{"compound": "Pca2_1 ZrO₂ (100) slab in vacuum (6 cation layers)", "system": "polar axis c, 1×2 cell, bare, doped with 1 N for O and 1 F for O per 51 Å² cell, dopants in the middle layers", "method": "r2SCAN+rVV10", "remark": "not checked against measurements; the doped film is only metastable", "closest F···N contact distance [angstrom]": 2.56, "change in bond vectors far from the dopant atoms (mean) [angstrom]": 0.02}
{"compound": "a free-standing (001) film of 6 cation layers cut from polar orthorhombic (Pca21) HfO2", "system": "polar axis c, 1×2 cell, with 2 × (OH⁻ added on the positive face and H⁺ added on the negative face), doped with 1 N for O and 1 F for O per 52 Å² cell, dopants in the outermost cation layer at the polarization's positive face", "method": "r2SCAN+rVV10", "remark": "not checked against measurements; includes a lasting rearrangement of the host", "closest F···N contact distance [angstrom]": 2.93, "change in bond vectors far from the dopant atoms (mean) [angstrom]": 0.00}